Calculated properties

Pb diffusion along the Σ11 symmetric tilt grain boundary of fcc Rh with boundary plane (113) and tilt axis [11̄0] was studied in r²SCAN (remark: this method missed its lab check), where its segregation energy from its most stable site in bulk Rh (negative if bound) equals -0.49 eV.